First-principles data

| crystal | symmetry | case | theory | remark | result |
|---|---|---|---|---|---|
| Na2MnSnO4 | P2/m | magnetic moments reversed on every other (010) plane | HSE | - | highest spin magnetic moment among all atomic sites 4.563 Bohr magnetons |
| K2BaMnV2O8 | P-3m1 | - | r2SCAN+SOC | - | highest spin magnetic moment among all atomic sites 4.455 Bohr magnetons; magnitude of the largest atomic orbital magnetic moment 0.001 Bohr magnetons |
| UAuCu4 | F-43m | +0.8% uniaxial strain parallel to [001] | GGA-PBEsol | not the ground state; doubtful: a reported test of magnetic order or of stability may not show what is said of it | highest spin magnetic moment among all atomic sites 0.000 Bohr magnetons |
| MnSn2O2Cl2 | C2/m | spins parallel | PBEsol+SOC | - | highest spin magnetic moment among all atomic sites 4.377 Bohr magnetons; magnitude of the largest atomic orbital magnetic moment 0.002 Bohr magnetons |
| C4H12Cl2CoN20 | P4nc | - | PBEsol+SOC | - | highest spin magnetic moment among all atomic sites 0.879 Bohr magnetons; magnitude of the largest atomic orbital magnetic moment 0.004 Bohr magnetons |
| NaAgMnTe2 | Cm | - | mBJ | - | highest spin magnetic moment among all atomic sites 4.172 Bohr magnetons |
| PbCr3SnO9 | Cc | - | r²SCAN | - | highest spin magnetic moment among all atomic sites 2.860 Bohr magnetons |
| MnNbSe3 | P21/m | - | HISS | - | highest spin magnetic moment among all atomic sites 4.204 Bohr magnetons |
| CaFeOTe | P21/m | - | B3PW91 | - | highest spin magnetic moment among all atomic sites 3.490 Bohr magnetons |
| ZnIrF6 | P-31c | - | HISS | - | highest spin magnetic moment among all atomic sites 0.655 Bohr magnetons |
| Zr2FeIn3 | P63/mmc | - | HSE | not the ground state; doubtful | highest spin magnetic moment among all atomic sites 3.341 Bohr magnetons |
| TiSnVS6 | P-31c | - | LDA | - | highest spin magnetic moment among all atomic sites 0.552 Bohr magnetons |